triclinic CuAgS4O10 (P-1), with the lattice vectors of CuAgSe4O10 by rVV10 -> largest atomic spin magnetic moment 0.321 μ_B
hexagonal VTe2 (vanadium(IV) telluride) (P-6m2) by r²SCAN -> largest atomic spin magnetic moment 1.182 μ_B